1. Fm-3m HfC(100) on Pnma Ba3GeO(010): r2SCAN+rVV10 (remark: this method failed a lab check: work of separation) separation work 1.07 J m⁻²
2. In(110)/V2C(111): r2SCAN+rVV10 separation work 2.75 J m⁻², closest atomic contact across the interface 2.37 Å, contact potential difference Φ(film) − Φ(substrate) 0.353 eV
3. δ-NbN(100)/WC(10-10): r2SCAN+rVV10 separation work 3.63 J m⁻², closest atomic contact across the interface 2.04 Å, contact potential difference Φ(film) − Φ(substrate) -2.45 eV
4. NbSi2(10-10)/K2PtCl4(111): r2SCAN+rVV10 (remark: this method failed a lab check: work of separation) separation work 1.70 J m⁻²
5. Ga2AsP(100) [zincblende (110)]/Cu2WS4(001), fit 2: r2SCAN+rVV10 separation work 0.297 J m⁻², closest atomic contact across the interface 2.82 Å, interfacial dipole energy 0.442 eV
6. InGaSb2(112) [zincblende (110)]/ZnF2(100): r2SCAN+rVV10 separation work 0.591 J m⁻², closest atomic contact across the interface 2.00 Å, interfacial dipole energy -0.829 eV
7. KH(100)/cubic PbTiO3(100): r2SCAN+rVV10 separation work 1.75 J m⁻², closest atomic contact across the interface 1.96 Å, interfacial dipole energy -2.24 eV
8. K(100)/Ba2PdF6(100): r2SCAN+rVV10 (remark: this method failed a lab check: work of separation) separation work 2.39 J m⁻²
9. VTc(110)/Si2N2O(110): r2SCAN+rVV10 (remark: this method failed a lab check: work of separation) separation work 2.63 J m⁻²
10. HoHg(111)/NaMgAs(001): r2SCAN+rVV10 (remark: this method failed a lab check: work of separation) separation work 0.987 J m⁻²
11. Ti9Se2(010)/YMg(100): r2SCAN+rVV10 separation work 2.08 J m⁻², closest atomic contact across the interface 2.74 Å, contact potential difference Φ(film) − Φ(substrate) 1.01 eV
12. Nb4AlC3(0001)/BiGaO3(001): r2SCAN+rVV10 (remark: this method failed a lab check: work of separation) separation work 2.26 J m⁻²
13. PdSi(101)/KErS2(0001): r2SCAN+rVV10 (remark: this method failed a lab check: work of separation) separation work 0.398 J m⁻²
14. Pd(100)/ScAlCO(01-12): r2SCAN+rVV10 (remark: this method failed a lab check: work of separation) separation work 2.15 J m⁻²
15. LaGa2(10-12)/cubic SrZrO3(100), fit 2: r2SCAN+rVV10 (remark: this method failed a lab check: work of separation) separation work 1.94 J m⁻²
16. P63/mmc Tl(10-11) on Cmc21 MoP2(010): r2SCAN+rVV10 separation work 1.07 J m⁻², closest atomic contact across the interface 2.96 Å, contact potential difference Φ(film) − Φ(substrate) -1.15 eV
17. ScNbO4(110)/GaSb(110): r2SCAN+rVV10 separation work 0.455 J m⁻², closest atomic contact across the interface 1.89 Å, interfacial dipole energy -0.798 eV
18. hexagonal MoTe2(0001)/MgSe2(110): r2SCAN+rVV10 separation work 0.323 J m⁻², closest atomic contact across the interface 2.89 Å, interfacial dipole energy -0.355 eV
19. Im-3m W(110) on Pm-3m Ca3SnO(110): r2SCAN+rVV10 (remark: this method failed a lab check: work of separation) separation work 1.53 J m⁻²
20. monoclinic HfZrO4(10-2) [ferroelectric hafnia (210)]/c-BN(110), fit 2: r2SCAN+rVV10 separation work 1.25 J m⁻², closest atomic contact across the interface 1.47 Å, interfacial dipole energy -1.19 eV
21. Cd(0001) coating on BaO-terminated BaSnO3(001): r2SCAN+rVV10 (remark: this method failed a lab check: a work of adhesion's change between two substrates) ideal work of separation (W_sep) 0.580 J m⁻², work of adhesion W_ad (at most 2γ_metal) 0.583 J m⁻², contact angle (CA) 74.4 degrees
22. HoRh(111)/Ge2As2Te5(0001): r2SCAN+rVV10 (remark: this method failed a lab check: work of separation) separation work 2.00 J m⁻²
23. Cu2CdSnTe4(001)/Ba4Ta2O9(10-12): r2SCAN+rVV10 separation work 0.539 J m⁻², closest atomic contact across the interface 1.91 Å, interfacial dipole energy 1.59 eV
24. tetragonal ZrO2(001)/GaAs(100): r2SCAN+rVV10 separation work 0.484 J m⁻², closest atomic contact across the interface 1.97 Å, interfacial dipole energy -0.478 eV
25. InSe(0001) [P6_3/mmc]/hexagonal MoS2(0001): r2SCAN+rVV10 separation work 0.244 J m⁻², closest atomic contact across the interface 3.47 Å, interfacial dipole energy 0.0311 eV
26. F-43m CdSe(110) on Pm-3m CsBr(110): r2SCAN+rVV10 separation work 0.349 J m⁻², closest atomic contact across the interface 3.13 Å, interfacial dipole energy 1.91 eV
27. Sr(10-10)/CaMg2Bi2(0001), fit 2: r2SCAN+rVV10 (remark: this method failed a lab check: work of separation) separation work 0.862 J m⁻²
28. AlSb(110)/SrSe(100), fit 2: r2SCAN+rVV10 separation work 0.322 J m⁻², closest atomic contact across the interface 2.53 Å, interfacial dipole energy 1.22 eV
29. V3Si(110)/BaMgF4(010): r2SCAN+rVV10 (remark: this method failed a lab check: work of separation) separation work 0.777 J m⁻²
30. Al(100)/TmOI(001): r2SCAN+rVV10 (remark: this method failed a lab check: work of separation) separation work 0.253 J m⁻²
31. HoTl(111)/LaRh2(111): r2SCAN+rVV10 separation work 3.51 J m⁻², closest atomic contact across the interface 2.67 Å, contact potential difference Φ(film) − Φ(substrate) -0.0157 eV
32. monoclinic Al2O3(100)/In6WO12(11-20): r2SCAN+rVV10 separation work 0.862 J m⁻², closest atomic contact across the interface 1.90 Å, interfacial dipole energy 0.304 eV